DFT results

[PBEsol] Ti-decorated Σ9 [1-10] (221) symmetrical tilt GB in CsCl-type RuAl (Ti on Al sites), with 1.25 solute atoms per square nanometre (remark: not checked against measurements; the solute's site lies off the boundary plane): ΔE_seg, most stable site, referenced to the like site in bulk RuAl (negative for binding) = 0.06 eV
[rev-vdW-DF2] H-terminated Si(110) (apart from the reaction site), band of the bend of SiH bonded to three Si (the lower in wavenumber of 2 such; one mode per cell) beside the reacting site before the step SiH3CH3(g) → SiH2CH3* + H* (at two bonded surface atoms (bare Si and bare Si)), cell area 1.3 nm² (remark: not checked against measurements): infrared intensity I_⊥ (per cell, field perpendicular to the surface plane) = 0.5 km/mol